Computed values

| formula | case | functional | remark | vacuum level difference between the polar faces (positive minus negative) [eV] |
|---|---|---|---|---|
| a free-standing (101) film of 8 cation layers cut from polar orthorhombic (Pca21) HfO2 | polar axis c, in-plane lattice relaxed, with areas as cut, with 1 × (OH⁻ added on the positive face and H⁺ added on the negative face) per 36 Å² cell | PBEsol on r²SCAN+rVV10 geometries | not checked against measurements; sensitive to the arrangement of H | 0.00 |
| free-standing (001) slab of polar orthorhombic (Pca21) ZrO2 with 2 cation layers | polar axis along c, uptake of 2 H2O per face per 27 Å² cell, face polarity as cut | LDA on r²SCAN+rVV10 geometries | not checked against measurements; the film left that phase as it relaxed, and what it became depends on the search; sensitive to the arrangement of H | 0.00 |
| free-standing (001) slab of polar orthorhombic (Pca21) Hf0.5Zr0.5O2 with 6 cation layers | polar axis c, Hf and Zr in alternate planes, with 1 × (O replaced by NH) on each face per 26 Å² cell, faces named by its polarization as cut | r²SCAN on r²SCAN+rVV10 geometries | not checked against measurements; the film left that phase as it relaxed, and what it became depends on the search; sensitive to the arrangement of H | 0.32 |